DFT results

We ran r²SCAN+U on NiSn3F9 [Cc] and found that its closest Ni–F contact distance is 1.98 angstrom and its closest Sn–F contact distance is 2.03 angstrom.
When SrNi4GeP2 [P4/mmm] is calculated with HSE06 hybrid DFT, the computed band-gap energy is 0.00 eV.
When SrCCl [C2/m] is calculated with r2SCAN meta-GGA, the formation enthalpy is -1.47 eV per atom.
We ran r2SCAN meta-GGA on LiTlMoO4 [Cm] and found that its closest Mo–O contact distance is 1.76 angstrom, its closest Li–O contact distance is 1.92 angstrom and its closest Tl–O contact distance is 2.61 angstrom.
We ran r²SCAN+rVV10 on BaAg2SiSe2S2 [C2] and found that its CBM effective mass is 0.26 m₀.
We ran r²SCAN+U on KBa2NpO5 [Immm] and found that its mean atomic volume is 19.6 Å^3/atom.
We ran r2SCAN meta-GGA on La2Pt6InB [R-3m] and found that its ε2 at 0.5 eV excluding the intraband (Drude) term is 51, its ε2 at 0.75 eV excluding the intraband (Drude) term is 46, its ε2 at 1 eV excluding the intraband (Drude) term is 50, its ε2 at 1.25 eV excluding the intraband (Drude) term is 36, its ε2 at 1.5 eV excluding the intraband (Drude) term is 27 and its ε2 at 2 eV excluding the intraband (Drude) term is 19.
We ran r2SCAN meta-GGA on K6MgH8 [Fm-3m] and found that its CBM effective mass is 0.70 m₀.
We ran HSE06 hybrid DFT on NaCdInF6 [P4_2nm] and found that its computed band-gap energy is 6.10 eV.
When Rb2KInCl4 [P2/m] is calculated with r²SCAN+rVV10, the In quadrupolar coupling magnitude is 9.87 MHz and the position of the highest-frequency peak in the indium NQR spectrum is 1.52 MHz.
We ran r2SCAN meta-GGA on HfTiSnC [P-3m1] and found that its σ_abs/V for a small spherical nanoparticle in water at λ = 400–700 nm is 13 μm²/μm³ and its σ_abs/V for a small spherical nanoparticle in water at λ = 700–1350 nm is 6.6 μm²/μm³.
We ran r2SCAN meta-GGA on BaSrMg2 [P4/mmm] and found that its optical dielectric constant (real part, 633 nm) is -2.1 and its imaginary part of the relative permittivity at 633 nm is 12.